Simulation summary

Ge, $\mathrm{C_{Ge}}$-$\mathrm{S_{Ge}}$ associate, spin magnetic moments of 1 and 0 μB in charge states +1 and 0, respectively / HISS (remark: such values missed their lab check) / vertical emission energy for recombination of a conduction band electron with the defect in charge state +1 0.41 eV / vertical photoionization energy for electron emission from charge state 0 0.72 eV / vertical photoluminescence energy for hole capture at charge 0 0.35 eV / vertical photoionisation energy for hole release from charge state +1 0.65 eV
alpha-quartz SiO$_{2}$ [P3$_{2}$21], $\mathrm{N_{O}}$-$\mathrm{Li_{i}}$ associate, spin magnetic moments of 1 and 0 μB in charge states +1 and 0, respectively / HISS (remark: such values missed their lab check) / vertical emission energy for recombination of a conduction band electron with the defect in charge state +1 4.43 eV / vertical photoionization energy for electron emission from charge state 0 7.32 eV / vertical photoluminescence energy for hole capture at charge 0 1.66 eV / vertical photoionisation energy for hole release from charge state +1 4.54 eV
zinc-blende SiGe [F-43m], vacancy of Ge next to interstitial H, an ordered alloy, net spin 1 μB at charge 0 and 0 μB at charge -1 / HISS (remark: the same atoms are lower as another defect; the spin is unsure; such values missed their lab check) / vertical emission energy for recombination of a conduction band electron with the defect in charge state 0 0.20 eV / vertical photoionization energy for electron emission from charge state -1 0.98 eV / vertical photoluminescence energy for hole capture at charge -1 0.37 eV / vertical photoionisation energy for hole release from charge state 0 1.15 eV
wurtzite AlN [P63mc], interstitial N, net spin 0 μB at charge +3 and 1 μB at charge +2 / HSE06 (remark: such energies were too low in their lab check) / vertical emission energy for recombination of a conduction band electron with the defect in charge state +3 3.73 eV / vertical photoionisation energy for hole release from charge state +3 1.86 eV
GaN, $\mathrm{Al_{Ga}}$-$\mathrm{V_{Ga}}$ associate, N↑ − N↓ equivalent to 2 μB at q = +1 and 3 μB at q = 0, higher-lying local minimum at q = +1 / HISS (remark: may be a broken-symmetry spin state; the spin is unsure; such values missed their lab check) / vertical emission energy for recombination of a conduction band electron with the defect in charge state +1 2.23 eV / vertical photoionization energy for electron emission from charge state 0 3.55 eV / vertical photoluminescence energy for hole capture at charge 0 0.51 eV / vertical photoionisation energy for hole release from charge state +1 1.83 eV
bixbyite Sc$_{2}$O$_{3}$, $\mathrm{H_{i}}$ defect, spin magnetic moments of 1 and 0 μB in charge states 0 and -1, respectively / r²SCAN (remark: one charge is never the lowest (negative U); such energies were too low in their lab check) / vertical emission energy for recombination of a conduction band electron with the defect in charge state 0 1.43 eV / vertical photoionization energy for electron emission from charge state -1 4.15 eV / vertical photoluminescence energy for hole capture at charge -1 0.29 eV / vertical photoionisation energy for hole release from charge state 0 3.01 eV
c-In$_{2}$O$_{3}$, $\mathrm{Zn_{In}}$-$\mathrm{H_{i}}$ associate, 6-fold O-coordinated In site, mean distance 2.19 Å, total magnetic moment 1 μB for q = +1 and 0 μB for q = 0, metastable configuration for q = +1 / HSE06 (remark: such energies were too low in their lab check) / vertical emission energy for recombination of a conduction band electron with the defect in charge state +1 1.71 eV
monoclinic ZrO$_{2}$, $\mathrm{As_{O}}$ defect, 3-fold Zr-coordinated O site, mean distance 2.09 Å, total magnetic moment 0 μB for q = +1 and 1 μB for q = 0, metastable configuration for q = +1 / HISS (remark: it has rearranged away from the named sites; a lower electronic state was found; one charge is never the lowest (negative U); the host also self-traps holes; such values missed their lab check) / vertical photoluminescence energy for hole capture at charge 0 2.39 eV / vertical photoionisation energy for hole release from charge state +1 5.95 eV
monoclinic HfO$_{2}$, $\mathrm{Ba_{Hf}}$-$\mathrm{Ta_{Hf}}$ associate, spin magnetic moments of 1 and 2 μB in charge states -2 and -3, respectively / HISS (remark: the spin is unsure; the pair isn't bound at some charges; the host also self-traps holes; such values missed their lab check) / vertical photoluminescence energy for hole capture at charge -3 5.43 eV
4H-SiC [P63mc], Mg on Si's site next to Si on C's site, on the quasi-cubic site of C and the quasi-cubic site of Si, net spin 1 μB at charge -1 and 0 μB at charge -2 / DD-r2SCAN (remark: the pair isn't bound at some charges; such values missed their lab check) / vertical emission energy for recombination of a conduction band electron with the defect in charge state -1 0.61 eV / vertical photoionization energy for electron emission from charge state -2 1.29 eV / vertical photoluminescence energy for hole capture at charge -2 2.22 eV / vertical photoionisation energy for hole release from charge state -1 2.89 eV
rutile TiO2 [P42/mnm], Cr on Ti's site, net spin 2 μB at charge 0 and 3 μB at charge -1 / DD-r2SCAN (remark: depends on the cell's size; the host also self-traps holes; such values missed their lab check) / vertical photoluminescence energy for hole capture at charge -1 0.13 eV / vertical photoionisation energy for hole release from charge state 0 2.08 eV
HfZrO$_{4}$ [Pc], $\mathrm{Ta_{Hf}}$-$\mathrm{H_{i}}$ associate, spin magnetic moments of 0 and 1 μB in charge states +2 and +1, respectively / DD-r2SCAN (remark: one charge is never the lowest (negative U); the pair isn't bound at some charges; such values missed their lab check) / vertical emission energy for recombination of a conduction band electron with the defect in charge state +2 0.61 eV / vertical photoionization energy for electron emission from charge state +1 2.54 eV
beta-Si$_{3}$N$_{4}$ [P6$_{3}$/m], $\mathrm{C_{N}}$-$\mathrm{V_{N}}$ associate, first N site 3-coordinate by Si, mean 1.73 Å, second N site 3-coordinate by Si, mean 1.74 Å, spin-only moments 0 μB (charge 0) and 1 μB (charge -1) / HISS (remark: such values missed their lab check) / vertical emission energy for recombination of a conduction band electron with the defect in charge state 0 0.78 eV / vertical photoionization energy for electron emission from charge state -1 3.82 eV / vertical photoluminescence energy for hole capture at charge -1 2.81 eV / vertical photoionisation energy for hole release from charge state 0 5.85 eV
monoclinic Ga$_{2}$O$_{3}$, $\mathrm{Hf_{Ga}}$-$\mathrm{V_{Ga}}$ associate, 4-fold O-coordinated Ga site (mean distance 1.84 Å) and 4-fold O-coordinated Ga site (mean distance 1.84 Å), total magnetic moment 1 μB for q = -1 and 0 μB for q = -2, metastable configuration for q = -2 / HISS (remark: it has rearranged away from the named sites; one charge is never the lowest (negative U); such values missed their lab check) / vertical emission energy for recombination of a conduction band electron with the defect in charge state -1 1.05 eV / vertical photoionization energy for electron emission from charge state -2 3.91 eV
Si, $\mathrm{Sb_{Si}}$-$\mathrm{Si_{i}}$ associate, N↑ − N↓ equivalent to 0 μB at q = +3 and 1 μB at q = +2, higher-lying local minimum at q = +2 / DD-r2SCAN (remark: the pair isn't bound at some charges; such values missed their lab check) / vertical emission energy for recombination of a conduction band electron with the defect in charge state +3 0.70 eV / vertical photoionisation energy for hole release from charge state +3 0.44 eV
wurtzite ZnO [P63mc], In on Zn's site next to a vacancy of Zn, net spin 1 μB at charge 0 and 0 μB at charge -1 / HSE06 (remark: such energies were too low in their lab check) / vertical emission energy for recombination of a conduction band electron with the defect in charge state 0 0.86 eV / vertical photoionization energy for electron emission from charge state -1 2.29 eV / vertical photoluminescence energy for hole capture at charge -1 0.25 eV / vertical photoionisation energy for hole release from charge state 0 1.69 eV
CdTe, $\mathrm{Cr_{Cd}}$ defect, spin magnetic moments of 3 and 4 μB in charge states +1 and 0, respectively / r²SCAN (remark: such energies were too low in their lab check) / vertical emission energy for recombination of a conduction band electron with the defect in charge state +1 0.79 eV / vertical photoionization energy for electron emission from charge state 0 1.12 eV / vertical photoluminescence energy for hole capture at charge 0 0.05 eV / vertical photoionisation energy for hole release from charge state +1 0.38 eV
cubic Y$_{2}$O$_{3}$, $\mathrm{Sb_{Y}}$ defect, yttrium site having 6 oxygen neighbours, mean distance 2.28 Å, excess of spin-up over spin-down worth 0 μB at charge -2 and 1 μB at charge -3 / r²SCAN (remark: it has rearranged away from the named sites; one charge is never the lowest (negative U); one charge would lose its carrier to a band; the host also self-traps holes; such energies were too low in their lab check) / vertical photoluminescence energy for hole capture at charge -3 2.81 eV
alpha-quartz GeO$_{2}$ [P3$_{1}$21], $\mathrm{N_{O}}$ defect, spin magnetic moments of 1 and 0 μB in charge states 0 and -1, respectively / HISS (remark: such values missed their lab check) / vertical emission energy for recombination of a conduction band electron with the defect in charge state 0 1.32 eV / vertical photoionization energy for electron emission from charge state -1 3.74 eV / vertical photoluminescence energy for hole capture at charge -1 3.17 eV / vertical photoionisation energy for hole release from charge state 0 5.59 eV
cubic C [Fd-3m], $\mathrm{Zn_{C}}$ defect, spin magnetic moments of 2 and 1 μB in charge states 0 and -1, respectively / HSE06 (remark: the spin is unsure; such energies were too low in their lab check) / vertical emission energy for recombination of a conduction band electron with the defect in charge state 0 3.20 eV / vertical photoionization energy for electron emission from charge state -1 3.52 eV / vertical photoluminescence energy for hole capture at charge -1 1.77 eV / vertical photoionisation energy for hole release from charge state 0 2.09 eV
hexagonal La2O3 [P-3m1], N on O's site, net spin 2 μB at charge +3 and 1 μB at charge +2 / HSE06 (remark: one charge is never the lowest (negative U); the host also self-traps holes; such energies were too low in their lab check) / vertical photoluminescence energy for hole capture at charge +2 0.28 eV / vertical photoionisation energy for hole release from charge state +3 2.89 eV
MgO, $\mathrm{Pt_{Mg}}$ defect, spin magnetic moments of 1 and 2 μB in charge states +1 and 0, respectively / HISS (remark: a lower electronic state was found; such values missed their lab check) / vertical emission energy for recombination of a conduction band electron with the defect in charge state +1 2.03 eV / vertical photoionization energy for electron emission from charge state 0 5.69 eV / vertical photoluminescence energy for hole capture at charge 0 2.12 eV / vertical photoionisation energy for hole release from charge state +1 5.78 eV
2H-MoS$_{2}$, $\mathrm{Cl_{S}}$ defect, spin magnetic moments of 0 and 1 μB in charge states +1 and 0, respectively / HSE06 (remark: such energies were too low in their lab check) / vertical emission energy for recombination of a conduction band electron with the defect in charge state +1 0.34 eV / vertical photoionization energy for electron emission from charge state 0 0.80 eV / vertical photoluminescence energy for hole capture at charge 0 0.53 eV / vertical photoionisation energy for hole release from charge state +1 1.00 eV
AlAs, $\mathrm{Cr_{Al}}$ defect, spin magnetic moments of 3 and 4 μB in charge states 0 and -1, respectively / HSE06 (remark: such energies were too low in their lab check) / vertical emission energy for recombination of a conduction band electron with the defect in charge state 0 0.91 eV / vertical photoionization energy for electron emission from charge state -1 1.29 eV / vertical photoluminescence energy for hole capture at charge -1 0.79 eV / vertical photoionisation energy for hole release from charge state 0 1.17 eV